{"compound": "the gas-phase reaction SiMeCl3 + NH3 → SiCl3(NH2) + CH4", "method": "ωB97M(2)//PBE0-D3(BJ)", "remark": "not checked against measurements; the barrier from the reactants' complex may be much higher", "ΔH‡ (298 K), one step, relative to separated reactants [kJ/mol]": 212.7}
{"compound": "ligand redistribution Zn(C2H5)2(g) + Si2H6(g) → ZnH(C2H5)(g) + CH3CH2SiH2SiH3(g)", "method": "ωB97M-V//ωB97X-D3(BJ)", "remark": "not checked against measurements", "enthalpy barrier at 298 K with respect to the free reactants on the singlet potential energy surface [kJ/mol]": 123.1}
{"compound": "protolytic cleavage of a ligand from MoCl4 by CH3CH(CH3)OH yielding Mo(CH3CH(CH3)O)Cl3 and HCl in the gas phase", "method": "ωB97M-V//ωB97X-D3(BJ)", "remark": "this method missed its lab check on activation energies; the saddle lies below the separated products", "activation enthalpy ΔH‡ at 298 K for the triplet pathway from isolated reactants [kJ/mol]": -14.7}
{"compound": "gas-phase reaction GeH3(NHtBu) → GeH2 + tBuNH2", "method": "ωB97M(2)//PBE0-D3(BJ)", "remark": "not checked against measurements", "ΔH‡ (298 K), one step [kJ/mol]": 229.7}